Calculated properties

Within r2SCAN, TaNb12In3 (Pmmm) is found to have a hyperbolic window width of 0.00 eV and a mean imaginary part of the interband dielectric function from 800 to 2500 nm of 60.
Within r2SCAN, monoclinic ordered RhSn0.75Ge0.25 (No. 6) is found to have a hyperbolic window width of 0.00 eV and a mean imaginary part of the interband dielectric function from 800 to 2500 nm of 19.
Within r2SCAN, hexagonal Ti6CP2 (No. 189) is found to have a hyperbolic window width of 0.00 eV and a mean imaginary part of the interband dielectric function from 800 to 2500 nm of 42.
Within r2SCAN, Ba2YPt4Sn3 (P-4m2) is found to have a hyperbolic window width of 0.00 eV and a mean imaginary part of the interband dielectric function from 800 to 2500 nm of 30.